Computed values

Compound & Space group & Theory & Re(ε) at 633 nm & ε″(633 nm) \\
\hline
SnY5Te5 & C2/m, No. 12 & r2SCAN+rVV10 & 7.3 & 5.7 \\
RuMn3Ti4 & P4/mmm, No. 123 & r²SCAN & 6.1 & 21 \\
AlZnAuPd & P4mm, No. 99 & r²SCAN & -10 & 4.9 \\
PdAl6Si2 & P-62m & r²SCAN & -5.8 & 53 \\